First-principles data

1. scandium aluminum indium nitride (Sc3Al2InN6) (space group Cm): SCAN electron band mass 0.46 m₀